Simulation summary

MgMnO(PO4) (space group Cc), at 600 K by r2SCAN+U -> κ_lat 2.4 W/m-K, lattice thermal conductivity κ_pure of isotopically pure material 2.4 W/m-K, lattice thermal conductivity at a grain size of 100 nm 2.2 W/m-K, lattice thermal diffusivity (D_lat) 0.73 mm²/s, CV 3.34 MJ/(m³ K), anharmonic linewidth/frequency (heat-capacity-weighted, %) 5.4
InTe₂Se (space group P2₁/m), hole carriers by r2SCAN + spin-orbit coupling (remark: The undoped crystal's own electrons and holes change the coefficient by 10 μV/K or more up to 10²¹ per cm³ at 300 K, up to 10²¹ at 600 K and up to 10²¹ at 900 K, and the second set's often at heavier doping and lower temperature too. Those values, of which some even have their sign reversed, hang on the overlap, and on giving electrons and holes the same relaxation time. r2SCAN can close a real gap) -> Seebeck coefficient at 600 K and a carrier concentration of 1e+18 cm⁻³ 0 μV K⁻¹, Seebeck coefficient at 600 K and a carrier concentration of 1e+19 cm⁻³ 0 μV K⁻¹, Seebeck coefficient at 600 K and a carrier concentration of 1e+20 cm⁻³ -1 μV K⁻¹, Seebeck coefficient at 600 K and a carrier concentration of 1e+21 cm⁻³ -3 μV K⁻¹